Relaxed structures from a DFT study of the reaction Ge-O-H* + SiMe3(NMe2) → Ge-O-SiMe3* + HNMe2 (next cycle's ligand exchange; following O-H* + GeCl4 → O-GeCl3* + HCl and then O-GeCl3* + H2O → O-GeCl2(OH)* + HCl and then O-GeCl2(OH)* + H2O → O-GeCl(OH)2* + HCl and then O-GeCl(OH)2* + H2O → O-Ge(OH)3* + HCl; the grafted Ge is bonded to one O of the surface) on α-cristobalite SiO2(101) with 4.9 single silanols per nm²

They can include metastable forms, forms that only their symmetry keeps from distorting, and reference structures, such as a clean host or a free molecule. Many lattices were held, and may come from another functional. Learned potentials proposed many of the starting structures, and made any amorphous part.

A slab (1 Ge, 18 H, 67 O and 32 Si atoms), relaxed in r2SCAN+rVV10 with the first 40 atoms held:
118
Lattice="12.8567 0 0 -2.0524 12.6918 0 0 0 27.5" pbc="T T F"
H 7.08 2.814 6
H 3.353 5.987 6
H -0.375 9.16 6
H 8.755 12.333 6
H 1.73 0.184 6.474
H 10.859 3.357 6.474
H 7.132 6.53 6.474
H 3.405 9.703 6.474
O 5.86 1.102 7.332
O 2.133 4.275 7.332
O 11.262 7.448 7.332
O 7.535 10.621 7.332
Si 6.589 2.542 7.355
Si 2.862 5.715 7.355
Si -0.866 8.888 7.355
Si 8.264 12.061 7.355
Si 2.254 0.294 7.843
O 9.266 0.518 7.774
Si 11.383 3.467 7.843
O 5.539 3.691 7.774
Si 7.656 6.64 7.843
O 1.812 6.864 7.774
Si 3.929 9.813 7.843
O 10.942 10.037 7.774
O 0 2.816 7.898
O 9.129 5.989 7.898
O 5.402 9.162 7.898
O 1.675 12.335 7.898
Si 5.232 0.017 8.345
O 2.383 1.84 8.29
Si 1.505 3.19 8.345
O 11.512 5.013 8.29
Si 10.634 6.363 8.345
O 7.785 8.186 8.29
Si 6.907 9.536 8.345
O 4.058 11.358 8.29
O 7.806 2.577 8.414
O 4.078 5.75 8.414
O 0.351 8.923 8.414
O 9.48 12.096 8.414
Si 9.112 1.722 8.847
Si 10.772 11.237 8.847
O 10.41 2.68 8.864
Si 5.379 4.892 8.856
O 6.68 5.85 8.865
Si 1.647 8.065 8.85
O 2.955 9.017 8.871
O -0.771 12.182 8.871
O 1.562 3.833 9.822
O 10.696 7.02 9.813
O 6.903 10.158 9.841
O 5.254 0.607 9.851
O 8.965 1.146 10.346
O 1.416 7.492 10.344
O 10.486 10.657 10.325
O 5.202 4.317 10.357
O 0.24 2.053 11.211
O 9.25 5.312 11.166
Si 10.039 6.722 11.249
Si 4.668 0.35 11.333
Si 0.945 3.51 11.273
O 5.54 8.489 11.337
Si 6.327 9.907 11.328
O 1.867 11.602 11.362
O -0.135 4.656 11.638
O 9.012 7.905 11.617
O 3.632 1.533 11.699
O -0.297 10.11 11.806
Si 11.089 10.781 11.817
O 5.327 11.102 11.756
Si 9.511 1.377 11.855
Si 5.72 4.492 11.885
Si 1.939 7.611 11.867
O 3.424 6.999 11.987
O 10.975 0.74 12.078
O 7.206 3.891 12.078
O 9.632 2.943 12.229
Si 8.747 4.289 12.324
O 5.816 6.053 12.301
Si 1.169 10.514 12.335
O -1.591 12.323 12.263
O 5.857 0.397 12.427
Si 12.533 1.041 12.354
O 2.111 3.56 12.389
O 11.204 6.698 12.37
Si 4.935 7.403 12.377
O 2.051 9.154 12.36
O 7.535 9.92 12.401
O 8.464 0.639 12.823
Si 3.419 2.7 12.81
O 4.709 3.678 12.847
Si -0.358 5.808 12.753
O 0.934 6.782 12.829
Si 8.823 9.021 12.776
O 10.124 9.986 12.844
Si 5.172 12.307 12.833
O -0.097 1.73 13.813
O 8.949 5.01 13.775
O 1.021 11.104 13.832
O 4.905 8.025 13.884
H 9.842 4.943 14.147
H 0.809 1.699 14.16
O -0.731 5.128 14.185
O 8.515 8.301 14.198
O 3.053 2.079 14.259
H 8.722 7.36 14.262
H 5.749 8.174 14.327
H -0.357 4.258 14.37
O 5.079 11.819 14.37
H 4.592 11.008 14.629
H 3.668 1.466 14.709
H 3.225 9.263 14.804
H 5.595 0.091 15.224
O 3.312 10.085 15.309
Ge 1.929 11.187 15.325
O 4.661 0.102 15.509
H -0.025 10.586 16.323
O 0.828 10.904 16.64

A slab (3 C, 1 Ge, 26 H, 67 O and 33 Si atoms), relaxed in r2SCAN+rVV10 with the first 40 atoms held:
130
Lattice="12.8567 0 0 -2.0524 12.6918 0 0 0 27.5" pbc="T T F"
H 7.08 2.814 6
H 3.353 5.987 6
H -0.375 9.16 6
H 8.755 12.333 6
H 1.73 0.184 6.474
H 10.859 3.357 6.474
H 7.132 6.53 6.474
H 3.405 9.703 6.474
O 5.86 1.102 7.332
O 2.133 4.275 7.332
O 11.262 7.448 7.332
O 7.535 10.621 7.332
Si 6.589 2.542 7.355
Si 2.862 5.715 7.355
Si -0.866 8.888 7.355
Si 8.264 12.061 7.355
Si 2.254 0.294 7.843
O 9.266 0.518 7.774
Si 11.383 3.467 7.843
O 5.539 3.691 7.774
Si 7.656 6.64 7.843
O 1.812 6.864 7.774
Si 3.929 9.813 7.843
O 10.942 10.037 7.774
O 0 2.816 7.898
O 9.129 5.989 7.898
O 5.402 9.162 7.898
O 1.675 12.335 7.898
Si 5.232 0.017 8.345
O 2.383 1.84 8.29
Si 1.505 3.19 8.345
O 11.512 5.013 8.29
Si 10.634 6.363 8.345
O 7.785 8.186 8.29
Si 6.907 9.536 8.345
O 4.058 11.358 8.29
O 7.806 2.577 8.414
O 4.078 5.75 8.414
O 0.351 8.923 8.414
O 9.48 12.096 8.414
Si 9.111 1.722 8.848
Si 10.773 11.237 8.846
O 10.41 2.679 8.863
Si 5.378 4.892 8.856
O 6.68 5.85 8.865
Si 1.646 8.065 8.85
O 2.955 9.015 8.871
O -0.771 12.183 8.87
O 5.258 0.614 9.848
O 1.559 3.829 9.824
O 10.697 7.017 9.815
O 6.903 10.152 9.844
O 8.959 1.148 10.348
O 1.41 7.494 10.344
O 10.491 10.658 10.324
O 5.198 4.316 10.356
O 0.229 2.046 11.204
O 9.258 5.295 11.161
Si 10.041 6.709 11.248
Si 4.662 0.333 11.322
Si 0.94 3.5 11.272
O 5.541 8.472 11.328
Si 6.325 9.892 11.329
O 1.868 11.581 11.311
O -0.139 4.646 11.64
O 9.005 7.885 11.617
O 3.62 1.508 11.697
O -0.298 10.114 11.822
Si 11.087 10.78 11.819
O 5.323 11.082 11.762
Si 9.496 1.368 11.861
Si 5.711 4.481 11.886
Si 1.932 7.606 11.868
O 3.418 6.995 11.981
O 10.963 0.734 12.08
O 7.201 3.889 12.075
O 9.618 2.932 12.247
Si 8.742 4.284 12.323
O 5.803 6.041 12.314
Si 1.18 10.522 12.323
O -1.602 12.322 12.271
O 5.843 0.371 12.427
Si 12.521 1.041 12.352
O 2.107 3.54 12.388
O 11.204 6.689 12.372
Si 4.928 7.395 12.373
O 2.042 9.148 12.367
O 7.528 9.893 12.409
O 8.45 0.621 12.823
Si 3.412 2.676 12.809
O 4.704 3.653 12.841
Si -0.36 5.797 12.758
O 0.935 6.768 12.827
Si 8.825 9.002 12.775
O 10.117 9.977 12.833
Si 5.158 12.287 12.84
O -0.108 1.744 13.806
O 8.941 5.021 13.769
O 1.076 11.166 13.796
O 4.893 8.028 13.876
H 9.832 4.955 14.144
H 0.794 1.699 14.162
O -0.727 5.106 14.187
H 8.697 7.322 14.23
O 8.55 8.277 14.204
O 3.046 2.059 14.259
H -0.393 4.212 14.333
H 5.733 8.194 14.32
H -0.518 8.842 14.363
O 5.061 11.798 14.375
H 4.559 10.995 14.632
H 3.646 1.433 14.711
H 3.215 9.247 14.774
H -1.65 11.716 14.903
H 5.547 0.068 15.301
O 3.297 10.056 15.301
Ge 1.902 11.145 15.341
H 11.164 8.087 15.427
C -0.715 8.58 15.407
O 4.615 0.064 15.586
H 0.032 7.846 15.726
H 9.906 10.921 15.787
C 10.909 11.347 15.889
Si -0.75 10.075 16.521
O 0.776 10.768 16.58
H 10.843 12.205 16.565
H 10.721 9.164 18.346
C -1.129 9.585 18.27
H -0.422 8.833 18.634
H -1.075 10.447 18.939

A slab (3 C, 1 Ge, 26 H, 67 O and 33 Si atoms), relaxed in r2SCAN+rVV10 with the first 40 atoms held:
130
Lattice="12.8567 0 0 -2.0524 12.6918 0 0 0 27.5" pbc="T T F"
H 7.08 2.814 6
H 3.353 5.987 6
H -0.375 9.16 6
H 8.755 12.333 6
H 1.73 0.184 6.474
H 10.859 3.357 6.474
H 7.132 6.53 6.474
H 3.405 9.703 6.474
O 5.86 1.102 7.332
O 2.133 4.275 7.332
O 11.262 7.448 7.332
O 7.535 10.621 7.332
Si 6.589 2.542 7.355
Si 2.862 5.715 7.355
Si -0.866 8.888 7.355
Si 8.264 12.061 7.355
Si 2.254 0.294 7.843
O 9.266 0.518 7.774
Si 11.383 3.467 7.843
O 5.539 3.691 7.774
Si 7.656 6.64 7.843
O 1.812 6.864 7.774
Si 3.929 9.813 7.843
O 10.942 10.037 7.774
O 0 2.816 7.898
O 9.129 5.989 7.898
O 5.402 9.162 7.898
O 1.675 12.335 7.898
Si 5.232 0.017 8.345
O 2.383 1.84 8.29
Si 1.505 3.19 8.345
O 11.512 5.013 8.29
Si 10.634 6.363 8.345
O 7.785 8.186 8.29
Si 6.907 9.536 8.345
O 4.058 11.358 8.29
O 7.806 2.577 8.414
O 4.078 5.75 8.414
O 0.351 8.923 8.414
O 9.48 12.096 8.414
Si 5.384 4.897 8.844
Si 10.773 11.237 8.848
Si 9.103 1.718 8.853
O 10.41 2.669 8.867
O 6.682 5.854 8.864
Si 1.65 8.064 8.855
O 2.952 9.022 8.866
O -0.773 12.186 8.87
O 5.224 0.625 9.846
O 1.546 3.785 9.847
O 10.691 7.019 9.816
O 6.939 10.198 9.818
O 8.879 1.15 10.348
O 5.23 4.326 10.344
O 1.47 7.465 10.345
O 10.504 10.65 10.327
O 9.343 5.26 11.198
O 5.494 8.517 11.193
Si 4.63 0.408 11.331
O 0.165 2.099 11.329
Si 0.925 3.527 11.313
Si 10.059 6.711 11.261
Si 6.3 9.918 11.267
O 1.776 11.696 11.384
O -0.115 4.72 11.642
O 8.985 7.859 11.623
O 3.649 1.633 11.718
O 5.284 11.105 11.67
Si 5.773 4.571 11.85
Si 11.066 10.779 11.835
Si 9.445 1.308 11.858
Si 1.977 7.659 11.874
O -0.319 10.126 11.892
O 10.91 0.647 11.963
O 7.235 3.932 12.081
O 3.462 7.059 12.082
O 5.894 6.137 12.221
O 9.595 2.861 12.281
Si 4.997 7.475 12.336
O 2.072 9.223 12.257
O -1.642 12.322 12.294
O 5.841 0.447 12.404
Si 12.429 1.013 12.382
O 2.094 3.591 12.436
Si 8.788 4.257 12.351
O 11.226 6.755 12.379
O 7.475 9.888 12.379
Si 1.166 10.557 12.368
Si 3.468 2.825 12.805
O 4.725 3.83 12.821
Si -0.33 5.871 12.763
O 0.963 6.84 12.835
Si 8.774 9.001 12.753
O 10.067 9.973 12.826
Si 5.088 12.258 12.789
O 8.429 0.536 12.853
O 9.002 4.977 13.802
O 5.188 8.176 13.798
O 12.533 1.639 13.874
O 1.165 11.058 13.882
H 9.904 4.927 14.156
O -0.708 5.173 14.188
H 6.082 8.131 14.166
O 8.429 8.294 14.181
O 3.301 2.271 14.323
H 8.726 7.381 14.288
H 4.909 10.647 14.335
O 4.78 11.6 14.252
H -0.298 4.323 14.387
H 0.154 1.086 14.52
H -0.721 8.783 14.451
H 4.033 1.772 14.736
H 2.11 1.239 14.97
O 1.695 0.416 15.318
H 3.199 12.35 15.258
H 10.509 11.108 15.431
Ge 0.932 11.918 15.384
H 0.359 7.875 15.521
C -0.605 8.389 15.466
O 4.48 0.127 15.629
H 11.47 7.636 15.615
C 10.545 10.706 16.449
H 9.671 10.057 16.567
O 0.573 10.757 16.607
Si -0.747 9.738 16.74
H 10.448 11.543 17.146
C -0.666 9.057 18.464
H 0.269 8.514 18.629
H 11.364 8.365 18.65
H -0.724 9.857 19.206

A slab (3 C, 1 Ge, 26 H, 67 O and 33 Si atoms), relaxed in r2SCAN+rVV10 with the first 40 atoms held:
130
Lattice="12.8567 0 0 -2.0524 12.6918 0 0 0 27.5" pbc="T T F"
H 7.08 2.814 6
H 3.353 5.987 6
H -0.375 9.16 6
H 8.755 12.333 6
H 1.73 0.184 6.474
H 10.859 3.357 6.474
H 7.132 6.53 6.474
H 3.405 9.703 6.474
O 5.86 1.102 7.332
O 2.133 4.275 7.332
O 11.262 7.448 7.332
O 7.535 10.621 7.332
Si 6.589 2.542 7.355
Si 2.862 5.715 7.355
Si -0.866 8.888 7.355
Si 8.264 12.061 7.355
Si 2.254 0.294 7.843
O 9.266 0.518 7.774
Si 11.383 3.467 7.843
O 5.539 3.691 7.774
Si 7.656 6.64 7.843
O 1.812 6.864 7.774
Si 3.929 9.813 7.843
O 10.942 10.037 7.774
O 0 2.816 7.898
O 9.129 5.989 7.898
O 5.402 9.162 7.898
O 1.675 12.335 7.898
Si 5.232 0.017 8.345
O 2.383 1.84 8.29
Si 1.505 3.19 8.345
O 11.512 5.013 8.29
Si 10.634 6.363 8.345
O 7.785 8.186 8.29
Si 6.907 9.536 8.345
O 4.058 11.358 8.29
O 7.806 2.577 8.414
O 4.078 5.75 8.414
O 0.351 8.923 8.414
O 9.48 12.096 8.414
Si 5.384 4.898 8.844
Si 10.773 11.237 8.848
Si 9.103 1.718 8.852
O 10.41 2.669 8.867
O 6.682 5.855 8.864
Si 1.65 8.064 8.855
O 2.952 9.022 8.866
O -0.773 12.186 8.87
O 5.224 0.623 9.847
O 1.548 3.783 9.848
O 10.692 7.018 9.816
O 6.94 10.198 9.818
O 8.879 1.15 10.348
O 5.232 4.326 10.344
O 1.471 7.465 10.345
O 10.504 10.652 10.327
O 9.344 5.259 11.197
O 5.492 8.52 11.193
Si 4.632 0.409 11.333
O 0.169 2.096 11.332
Si 0.927 3.524 11.314
Si 10.06 6.71 11.26
Si 6.3 9.92 11.267
O 1.777 11.698 11.392
O -0.112 4.718 11.641
O 8.984 7.858 11.62
O 3.654 1.638 11.718
O 5.286 11.108 11.669
Si 5.775 4.574 11.849
Si 11.066 10.778 11.835
Si 9.446 1.308 11.858
Si 1.977 7.659 11.874
O -0.317 10.127 11.892
O 10.911 0.648 11.962
O 7.236 3.933 12.082
O 3.463 7.059 12.083
O 5.897 6.14 12.216
O 9.596 2.862 12.281
Si 4.997 7.477 12.335
O 2.073 9.223 12.257
O -1.645 12.319 12.301
O 5.844 0.45 12.406
Si 12.428 1.013 12.386
O 2.095 3.59 12.438
Si 8.79 4.258 12.352
O 11.227 6.752 12.379
O 7.475 9.889 12.379
Si 1.167 10.557 12.372
Si 3.473 2.829 12.805
O 4.726 3.838 12.821
Si -0.328 5.869 12.762
O 0.962 6.841 12.835
Si 8.773 8.999 12.751
O 10.068 9.968 12.824
Si 5.089 12.259 12.79
O 8.431 0.536 12.855
O 9.005 4.977 13.801
O 5.19 8.175 13.797
O 12.527 1.637 13.878
O 1.164 11.049 13.889
H 9.907 4.93 14.154
O -0.704 5.168 14.186
H 6.086 8.13 14.162
O 8.422 8.292 14.177
O 3.311 2.275 14.324
H 8.727 7.382 14.29
H 4.908 10.644 14.331
O 4.78 11.598 14.25
H -0.301 4.312 14.378
H -0.721 8.747 14.45
H 0.165 1.092 14.519
H 4.041 1.774 14.737
H 2.123 1.249 14.956
O 1.696 0.429 15.299
H 10.498 11.076 15.287
H 3.19 12.341 15.267
Ge 0.921 11.919 15.384
C -0.629 8.38 15.477
O 4.472 0.119 15.638
H 11.442 7.631 15.626
H 0.333 7.869 15.57
C 10.504 10.734 16.327
H 9.618 10.103 16.456
O 0.528 10.766 16.604
Si -0.808 9.764 16.709
H 10.396 11.611 16.97
C -0.798 9.12 18.451
H 11.227 8.43 18.617
H 0.131 8.582 18.661
H -0.886 9.933 19.177

A slab (3 C, 1 Ge, 26 H, 67 O and 33 Si atoms), relaxed in r2SCAN+rVV10 with the first 40 atoms held:
130
Lattice="12.8567 0 0 -2.0524 12.6918 0 0 0 27.5" pbc="T T F"
H 7.08 2.814 6
H 3.353 5.987 6
H -0.375 9.16 6
H 8.755 12.333 6
H 1.73 0.184 6.474
H 10.859 3.357 6.474
H 7.132 6.53 6.474
H 3.405 9.703 6.474
O 5.86 1.102 7.332
O 2.133 4.275 7.332
O 11.262 7.448 7.332
O 7.535 10.621 7.332
Si 6.589 2.542 7.355
Si 2.862 5.715 7.355
Si -0.866 8.888 7.355
Si 8.264 12.061 7.355
Si 2.254 0.294 7.843
O 9.266 0.518 7.774
Si 11.383 3.467 7.843
O 5.539 3.691 7.774
Si 7.656 6.64 7.843
O 1.812 6.864 7.774
Si 3.929 9.813 7.843
O 10.942 10.037 7.774
O 0 2.816 7.898
O 9.129 5.989 7.898
O 5.402 9.162 7.898
O 1.675 12.335 7.898
Si 5.232 0.017 8.345
O 2.383 1.84 8.29
Si 1.505 3.19 8.345
O 11.512 5.013 8.29
Si 10.634 6.363 8.345
O 7.785 8.186 8.29
Si 6.907 9.536 8.345
O 4.058 11.358 8.29
O 7.806 2.577 8.414
O 4.078 5.75 8.414
O 0.351 8.923 8.414
O 9.48 12.096 8.414
Si 5.383 4.897 8.845
Si 10.774 11.237 8.847
Si 9.104 1.718 8.852
O 10.41 2.671 8.867
O 6.682 5.854 8.864
Si 1.651 8.064 8.853
O 2.951 9.024 8.867
O -0.773 12.187 8.87
O 5.227 0.632 9.842
O 1.543 3.79 9.846
O 10.683 7.014 9.82
O 6.936 10.2 9.816
O 8.887 1.143 10.345
O 5.228 4.322 10.345
O 1.478 7.459 10.343
O 10.512 10.648 10.325
O 9.318 5.286 11.223
O 5.486 8.528 11.199
Si 4.626 0.43 11.327
O 0.144 2.134 11.34
Si 0.92 3.551 11.314
Si 10.048 6.73 11.27
Si 6.291 9.93 11.264
O 1.762 11.724 11.382
O -0.104 4.76 11.636
O 8.991 7.895 11.628
O 3.649 1.66 11.704
O 5.275 11.121 11.658
Si 11.072 10.796 11.833
Si 9.449 1.314 11.855
Si 5.766 4.571 11.852
Si 1.984 7.674 11.868
O -0.314 10.136 11.906
O 10.913 0.654 11.98
O 7.224 3.925 12.089
O 3.462 7.066 12.101
O 5.894 6.14 12.207
O 2.091 9.245 12.22
O 9.596 2.871 12.261
Si 5.002 7.479 12.341
O -1.625 12.345 12.264
O 5.836 0.463 12.402
Si 12.435 1.026 12.383
O 2.087 3.612 12.437
Si 8.777 4.259 12.361
O 11.215 6.77 12.39
O 7.464 9.914 12.377
Si 1.177 10.571 12.358
O 8.427 0.548 12.849
Si 3.457 2.837 12.806
O 4.713 3.846 12.829
Si -0.327 5.904 12.762
O 0.952 6.891 12.841
Si 8.77 9.039 12.754
O 10.061 10.013 12.827
Si 5.084 12.272 12.778
O 8.987 4.942 13.826
O 5.208 8.17 13.804
O 12.563 1.63 13.883
O 1.206 11.037 13.884
H 9.886 4.892 14.182
O -0.679 5.209 14.196
H 6.107 8.124 14.162
O 8.403 8.356 14.186
O 4.778 11.614 14.242
O 3.278 2.262 14.313
H 4.923 10.664 14.336
H -0.238 4.378 14.407
H 8.829 7.518 14.4
H -0.648 8.859 14.439
H 0.138 1.046 14.531
H 4.013 1.755 14.718
H 2.442 8.745 14.92
H 2.099 1.183 15.009
H 3.266 12.419 15.204
O 1.732 0.345 15.37
Ge 1.019 11.908 15.388
C -0.823 8.62 15.492
O 4.534 0.19 15.557
H -1.01 7.542 15.557
H 2.129 7.262 15.817
H 11.122 9.14 15.805
C 2.205 8.351 15.912
H 3.051 8.569 16.571
Si 0.624 9.08 16.573
O 0.775 10.744 16.634
C 0.32 8.563 18.33
H 0.23 7.475 18.408
H -0.604 9.004 18.715
H 1.139 8.88 18.981

A slab (3 C, 1 Ge, 26 H, 67 O and 33 Si atoms), relaxed in r2SCAN+rVV10 with the first 40 atoms held:
130
Lattice="12.8567 0 0 -2.0524 12.6918 0 0 0 27.5" pbc="T T F"
H 7.08 2.814 6
H 3.353 5.987 6
H -0.375 9.16 6
H 8.755 12.333 6
H 1.73 0.184 6.474
H 10.859 3.357 6.474
H 7.132 6.53 6.474
H 3.405 9.703 6.474
O 5.86 1.102 7.332
O 2.133 4.275 7.332
O 11.262 7.448 7.332
O 7.535 10.621 7.332
Si 6.589 2.542 7.355
Si 2.862 5.715 7.355
Si -0.866 8.888 7.355
Si 8.264 12.061 7.355
Si 2.254 0.294 7.843
O 9.266 0.518 7.774
Si 11.383 3.467 7.843
O 5.539 3.691 7.774
Si 7.656 6.64 7.843
O 1.812 6.864 7.774
Si 3.929 9.813 7.843
O 10.942 10.037 7.774
O 0 2.816 7.898
O 9.129 5.989 7.898
O 5.402 9.162 7.898
O 1.675 12.335 7.898
Si 5.232 0.017 8.345
O 2.383 1.84 8.29
Si 1.505 3.19 8.345
O 11.512 5.013 8.29
Si 10.634 6.363 8.345
O 7.785 8.186 8.29
Si 6.907 9.536 8.345
O 4.058 11.358 8.29
O 7.806 2.577 8.414
O 4.078 5.75 8.414
O 0.351 8.923 8.414
O 9.48 12.096 8.414
Si 9.111 1.723 8.848
Si 1.646 8.065 8.85
Si 10.773 11.238 8.845
O 10.41 2.68 8.864
Si 5.379 4.892 8.856
O 6.68 5.85 8.866
O 2.955 9.015 8.871
O -0.771 12.182 8.87
O 5.262 0.617 9.847
O 1.558 3.826 9.825
O 10.695 7.015 9.816
O 6.905 10.151 9.845
O 8.961 1.147 10.347
O 1.407 7.492 10.342
O 10.484 10.659 10.322
O 5.201 4.315 10.356
O 0.235 2.035 11.204
O 9.268 5.283 11.162
Si 4.666 0.323 11.319
Si 0.943 3.491 11.275
Si 10.045 6.7 11.25
O 5.558 8.458 11.33
Si 6.333 9.883 11.331
O 1.879 11.567 11.293
O 9.006 7.871 11.625
O 3.619 1.49 11.704
O -0.139 4.632 11.651
O -0.295 10.106 11.799
Si 11.09 10.774 11.813
O 5.326 11.067 11.768
Si 9.5 1.359 11.86
Si 5.715 4.472 11.887
Si 1.936 7.599 11.863
O 3.424 6.99 11.966
O 10.967 0.725 12.078
O 7.207 3.882 12.074
O 9.622 2.921 12.254
Si 8.748 4.274 12.325
O 5.803 6.029 12.323
Si 1.181 10.514 12.304
O -1.598 12.313 12.275
O 5.845 0.358 12.425
Si 12.525 1.032 12.352
O 2.112 3.53 12.389
O 11.211 6.684 12.371
Si 4.932 7.386 12.371
O 2.042 9.14 12.368
O 7.539 9.89 12.408
O 8.454 0.609 12.82
Si 3.416 2.664 12.811
O 4.712 3.636 12.837
Si -0.354 5.792 12.761
O 0.945 6.756 12.824
Si 8.833 8.996 12.778
O 10.129 9.965 12.83
Si 5.161 12.276 12.84
O -0.108 1.734 13.806
O 8.946 5.012 13.771
O 1.065 11.169 13.771
O 4.882 8.021 13.873
H 9.84 4.952 14.142
H 0.791 1.686 14.167
O -0.724 5.113 14.195
H 8.705 7.326 14.244
O 8.56 8.281 14.211
O 3.052 2.054 14.264
H 5.716 8.182 14.328
H -0.548 8.866 14.315
H -0.381 4.224 14.352
O 5.065 11.792 14.377
H 4.56 10.988 14.631
H 3.649 1.423 14.712
H 3.208 9.247 14.725
H -1.686 11.702 14.938
H 5.548 0.06 15.282
O 3.287 10.046 15.268
Ge 1.897 11.14 15.312
H 11.244 8.014 15.421
C -0.673 8.573 15.361
O 4.613 0.056 15.562
H 0.136 7.884 15.627
H 9.889 10.857 15.804
C 10.884 11.301 15.915
Si -0.738 10.044 16.505
O 0.772 10.773 16.556
H 10.802 12.14 16.612
C -1.083 9.505 18.247
H 10.783 9.046 18.32
H -0.348 8.769 18.587
H -1.054 10.352 18.937
